- beta-Ca₃Al₂N₄, (100) slab: r2SCAN+rVV10 surface energy γ 1.30 J/m2
- CsCdBr₃ (No. 62): r2SCAN+rVV10 total magnetic moment per atom 0.00 μB per atom
- Ca2Ge (Pnma): the study of doping limits (r2SCAN, against HSE06's band edges) CBM energy minus n-type Fermi-level pinning energy -0.568 eV, E_pin(p-type) − E_VBM -0.70 eV
- full-Heusler Ru₂VSi: DFT (r2SCAN) V/N 12.8 A^3/atom
- CaY₂S₄ (No. 62): DFT (r2SCAN) conduction-band density of states effective mass 0.70 mₑ, hole DOS mass 1.63 mₑ, minimum energy separation to the next conduction band for states near the CBM 0.20 eV, minimum directional electron effective mass 0.33 mₑ, effective electron mass m_n* in the direction of largest mass 1.33 mₑ, energy separation between the CBM and the opposite-spin conduction band edge 0.00 eV
- Sr₂CdP₂ (No. 36): DD-r2SCANH with spin-orbit coupling calculated VBM–CBM gap 1.92 eV
- ZnInPTe (R3m): hybrid DFT (HSE06) HSE06 hole complexity factor 1.1, HSE06 hole effective mass along the lightest direction 0.27 mₑ, largest eigenvalue of the HSE06 hole effective mass tensor 1.09 mₑ, HSE06 minimum direct VB1–VB2 splitting near the VBM 0.08 eV, assured p-type complexity factor at the HSE06 level 1.1, assured m*_DOS,h (HSE06) 0.38 mₑ
- A15 Nb₃Rh, (210) slab: r2SCAN+rVV10 workfunction 4.14 eV